{"formula": "Au5Cu", "sg": "P-62m, no. 189", "case": "substitutional silver impurity at the gold site (next to 9 Au and 3 Cu), 1 out of 30", "xc": "DFT (r2SCAN)", "substitutional energy [eV]": -0.09}
{"formula": "TaNbCN", "sg": "R-3m, no. 166", "case": "substitutional bismuth impurity at the niobium site, 1 out of 8", "xc": "DFT (PBEsol)", "substitutional energy [eV]": 6.68}
{"formula": "SrSi2-type BaSi2", "case": "substitutional lead impurity at the silicon site, 1 out of 32", "xc": "DFT (r2SCAN)", "substitutional energy [eV]": 0.40}
{"formula": "Ca2MgCu3Sn4", "sg": "C222", "case": "Ni substituting for Cu (8-fold site), 1 in 9", "xc": "AM05", "remark": "doubtful: it includes the strain energy of another functional's geometry", "substitutional energy [eV]": 0.02}
{"formula": "ordered AlP0.25As0.75", "sg": "Pmn21, no. 31", "case": "substitutional titanium impurity at the aluminum site (site 3 of 4), 1 out of 16", "xc": "r²SCAN+D3(BJ)-ATM", "remark": "doubtful: it includes the strain energy of another functional's geometry", "substitutional energy [eV]": 0.82}
{"formula": "α-Cu3V2O8", "case": "substitutional beryllium impurity at the copper site (5-fold site), 1 out of 6", "xc": "hybrid DFT (HSE06)", "remark": "doubtful: it includes the strain energy of another functional's geometry", "substitutional energy [eV]": -3.02}
{"formula": "C15 ZrMo2", "sg": "Fd-3m", "case": "Ta substituting for Zr, 1 in 8", "xc": "DFT (r2SCAN)", "substitutional energy [eV]": 0.50}
{"formula": "LaCoAl", "sg": "Pbcm", "case": "Rh substituting for Co, 1 in 8", "xc": "DFT (r2SCAN)", "substitutional energy [eV]": -1.69}
{"formula": "CeRu2P2", "sg": "I4/mmm, no. 139", "case": "substitutional selenium impurity at the phosphorus site, 1 out of 10", "xc": "DFT (r2SCAN)", "substitutional energy [eV]": 1.40}
{"formula": "LaAu2Zn2", "sg": "I4/mmm, no. 139", "case": "substitutional magnesium impurity at the zinc site, 1 out of 10", "xc": "DFT (PBEsol)", "substitutional energy [eV]": -0.27}
{"formula": "NbAs2", "sg": "C2/m, no. 12", "case": "substitutional lithium impurity at the arsenic site (8-fold site), 1 out of 24", "xc": "TM", "remark": "doubtful: it includes the strain energy of another functional's geometry", "substitutional energy [eV]": 2.47}
{"formula": "TiNbAl2", "sg": "I-4m2, no. 119", "case": "substitutional gallium impurity at the aluminum site (site 1 of 2), 1 out of 18", "xc": "hybrid DFT (HSE06)", "remark": "doubtful: it includes the strain energy of another functional's geometry", "substitutional energy [eV]": -0.05}